First-principles data

Formula & System & Theory & Closest bonding distance of adsorbate N to surface Ni [angstrom] \\
\hline
N$_2$(ads) on clean Ni(111) & 1.20 intact molecules per nm² & vdW-DF2 & 1.88 \\